Calculated properties

AuCuNiSn [F-43m, no. 216] by DFT-PBEsol -> calculated band gap 0.00 eV
ZrNbCu2 [Amm2, no. 38] by DFT-PBEsol (remark: doubtful: it includes the strain energy of another functional's geometry) -> E_form 0.06 eV per atom
27R-SiC [R3m], +1% biaxial strain in the (0001) plane by PET-MAD-S 1.6 (machine-learned potential) -> E_strain 3.466 meV/atom, mean in-plane stress (negative in compression) 5.301 GPa
Mn3Sn [P63/mmc, no. 194] by PET-OMat-S (machine-learned potential) -> E_form 0.09 eV per atom
CuMgSe2 [R3m, no. 160], +1% [0001] uniaxial strain by DFT-PBEsol -> average strain perpendicular to the loading direction -0.365 %
orthorhombic LaInO3 [Pnma], +1.5% uniaxial strain along [010], other dimensions held by HSE06@PBE -> calculated lowest direct bandgap 3.918 eV
Ag2O [P-3m1], on the lattice of Ti2O by DFT-PBE -> D(E) averaged from about 0.2 eV below to about 0.2 eV above E_F 0.560 states/eV per atom, mean Fermi speed 4.408 10⁵ m/s, direction-averaged Drude plasma frequency 5.368 eV, bare in-plane plasma frequency ω_p,ab 5.315 eV, free-carrier plasma energy in the c direction 5.472 eV, ρ_0λ averaged over transport directions 9.195 10⁻¹⁶ Ω m²
Mg6S3Se2Te [Cm] by PET-OMAD-S (machine-learned potential) -> lowest zone-center optical phonon frequency (negative if imaginary) 40.18 cm^-1